Q: What does r2SCAN-L give for Cu$_{2}$CdAlTe$_{4}$ (Fmm2)?
A: The density of states within about 0.4 eV of the Fermi energy is 0.530 states/eV per atom.

Q: What does GGA-PBEsol give for ordered Hf$_{0.5}$Ti$_{0.5}$WO$_{4}$ (Imm2)?
A: The density of states within about 0.4 eV of the Fermi energy is 0.432 states/eV per atom, the G$_{Hill}$ is 95.28 GPa, the VRH Young's modulus is 253.8 GPa, the Poisson's ratio (Voigt–Reuss–Hill average) is 0.332, the speed of sound (longitudinal, polycrystalline) is 6.538 km s⁻¹ and the transverse wave speed c$_{T}$ in a polycrystalline solid is 3.282 km s⁻¹.

Task: estimate the optB88-vdW result for SrZrPI (R3m) (remark: doubtful: the average over energy may be far from the value at the Fermi level itself, and can even change the other way).
Answer: density of states within about 0.4 eV of the Fermi energy 0.596 states/eV per atom

Q: What does AM05 give for Li8Rh4AlGa3 (P-43m)?
A: The density of states within about 0.4 eV of the Fermi energy is 0.319 states/eV per atom.

Task: estimate the vdW-DF result for Ag$_{5}$Al$_{3}$ (Cm).
Answer: density of states within about 0.4 eV of the Fermi energy 0.238 states/eV per atom

Task: estimate the r2SCAN+D3(BJ)-ATM result for LaPd$_{2}$Al$_{2}$ (P4/nmm).
Answer: density of states within about 0.4 eV of the Fermi energy 0.665 states/eV per atom

Task: estimate the HSE result for a neutral Ti vacancy defect in TiNb$_{5}$C$_{3}$ (R3) (36-atom host supercell).
Answer: density of states within about 0.4 eV of the Fermi energy 0.431 states/eV per atom

Q: What does optB86b-vdW give for Pt$_{7}$Ag (Fm$\bar{3}$m)?
A: The density of states within about 0.4 eV of the Fermi energy is 1.196 states/eV per atom.

Task: estimate the LDA (VWN) result for substitutional Li on the Pd site (site 3 of 6) in CoPd (P3m1) (x_Li = 16.7%).
Answer: density of states within about 0.4 eV of the Fermi energy 0.992 states/eV per atom, spin polarisation of the electronic states near the Fermi level -48.63 %, total magnetization of the cell 11.33 μ_B and largest atomic spin magnetic moment 1.806 μ_B

Task: estimate the optPBE-vdW result for orthorhombic ruthenium diboride.
Answer: density of states within about 0.4 eV of the Fermi energy 0.267 states/eV per atom

Q: What does r2SCAN+SOC give for substitutional Bi on the Ti site (7-fold site) in Ti$_{5}$Se$_{4}$ (I4/m) (x_Bi = 10%)?
A: The density of states within about 0.4 eV of the Fermi energy is 0.683 states/eV per atom.

Q: What does r2SCAN+D3(BJ)-ATM give for substitutional Li on the Zn site in TiAu$_{3}$Zn$_{2}$ (P4/mmm) (1 out of 8)?
A: The density of states within about 0.4 eV of the Fermi energy is 0.428 states/eV per atom, the spin polarisation of the electronic states near the Fermi level is 16.05 %, the total magnetization of the cell is 4.178 μ_B and the largest atomic spin magnetic moment is 0.907 μ_B.